According to rev-vdW-DF2, a bilayer of BiTeCl (Te-Bi-Cl from the bottom) on BiTeCl (Cl-Bi-Te from the bottom) sliding from AcB CaB to AcB AbC stacking (stacking order: bottom → top, anions: uppercase) (remark: the same calculation in r2SCAN+rVV10 missed its lab check; sensitive to the choice of valence shells) has a width of a shear domain wall (Frenkel-Kontorova model) of 2.60 nm.

According to rev-vdW-DF2, two α-In₂Se₃-type In₂S₃ layers, the upper one fourfold side down and the lower one fourfold side up, sliding from AcBbA BcCaB to AcBbA CaAbC stacking (1 GPa out-of-plane compression, bottom-to-top site notation, anions capitalized) (remark: the same calculation in r2SCAN+rVV10 missed its lab check; a layer's own planes slip at some shifts, so it may keep its form only by symmetry) has a width of a shear domain wall (Frenkel-Kontorova model) of 2.89 nm.

At the DFT (LDA) level, 2L-CdBr₂ (antiparallel, AbC AcB → AbC BaC sliding) (stacking order: bottom → top, anions: uppercase) (remark: the same calculation in r2SCAN+rVV10 missed its lab check) shows a width of a shear domain wall (Frenkel-Kontorova model) of 2.95 nm.

According to optB86b-vdW, a bilayer of WSSe (Se-W-S from the bottom) on WSSe (S-W-Se from the bottom) sliding from AbA BcB to AbA CaC stacking (under a vertical pressure of 1 GPa, sites lettered from the bottom, anions in capitals) (remark: the same calculation in r2SCAN+rVV10 missed its lab check; sensitive to the choice of valence shells) has a width of a shear domain wall (Frenkel-Kontorova model) of 3.71 nm.

At the rev-vdW-DF2 level, the AbBcBbA BcCaCcB to AbBcBbA CaAbAaC sliding transition of a parallel WSi₂N₄ bilayer (2 GPa out-of-plane compression, bottom-to-top site notation, anions capitalized) (remark: the same calculation in r2SCAN+rVV10 missed its lab check) shows a width of a shear domain wall (Frenkel-Kontorova model) of 5.87 nm.